First-principles data

We ran DFT (PBEsol) on the (11-20) surface of PbCdSSe (R3m) (8.0 Å film) and found that its ionization potential is 5.0 eV.
When a substitutional Ga dopant (GaGe) in diamond-cubic germanium (1-in-32 replacement) is calculated with DFT (PBEsol), the density of states within about 0.4 eV of the Fermi energy is 0.144 states/eV per atom.
We ran DFT (PBE) on the (110) surface of zinc-blende AlAs (F-43m) (16.2 Å film) and found that its conduction band minimum below the vacuum level is 4.3 eV. In experiments on AlAs (F-43m), the electron affinity is 3.5 eV (approximate value).
We ran DFT (PBEsol) on Li substituting for Ni (LiNi) (next to 4 Mn and 8 Ni) in intermetallic MnFePtNi₅ (P4/mmm) (with 10% lithium) and found that its a is 3.608 Å, its c-axis lattice parameter is 7.052 Å, its ⟨d⟩ from the doped site to its 12 NNs is 2.525 Å and its relative change in mean atomic volume is 0.436 %.
We ran DFT-LDA on the (112̄0) facet of intermetallic Nb₃W₂Mo (P3m1) (d_slab = 9.1 Å) and found that its electron work function is 4.8 eV.
We ran PBEsol+D3 on ordered GaP₀.₅As₀.₅ (C2/m) and found that its formation energy is -0.2 eV atom⁻¹.
When the (100) facet of titanium monosilicide (Cmmm) (d_slab = 3.7 Å) is calculated with vdW-DF-cx (remark: doubtful: it includes the strain energy of another functional's geometry), the γ_surf is 2.0 J/m^2.
When the (100) facet of ordered Sn₀.₆Ge₀.₄ (P4/mbm) (d_slab = 8.0 Å) is calculated with DFT (PBE), the electron work function is 4.1 eV.
When the (010) facet of barium calcium fluoride (BaCa₂F₆) (Immm) (d_slab = 8.7 Å) is calculated with DFT (PBE), the ionization potential is 7.1 eV.
When an atomically thin sheet of indium aluminum gallium telluride (In₁₀AlGaTe₁₂) is calculated with DFT (PBEsol), the ΔE_mix vs. isostructural 2D In₅GaTe₆ and 2D In₅AlTe₆ is -0.123 meV atom⁻¹.
When ordered Al₀.₆₂₅Ga₀.₃₇₅Te₀.₂₅Se₀.₃₇₅S₀.₃₇₅ (P3m1) is calculated with PET-OMat-S+D3(BJ) (machine-learned potential), the second-order elastic constant C44 is 9.37 GPa, the highest Γ-point phonon frequency of the simulation cell is 450.8 cm^-1 and the energy of mixing ΔE_mix (reference states: Ga₈Te₂Se₃S₃ and Al₈Te₂Se₃S₃, both in space group P3m1) is 13.09 meV atom⁻¹.
When Sn₅SiGe₆ (P3m1) is calculated with GFN1-xTB (tight binding), the incompressibility is 61 GPa.